DFT results

Formula; Symmetry; Case; Functional; Calculated energy band gap [eV]; observed
beta-Si3N4; P63/m, hexagonal; relaxed from P63/m; r²SCAN+D3(BJ); 5.02; Si3N4 (amorphous): band gap 5.0 eV (stoichiometric)
LiFeS2O8; C2/m; at 4 GPa; PBEsol0; 3.70; -
IrH3; R-3c; -; HSE06@PBE; 1.70; -
ordered WSe1.25Te0.75; P3m1, trigonal; -2.4% isotropic strain within the (0001) plane; PBE+D3(BJ); 0.65; -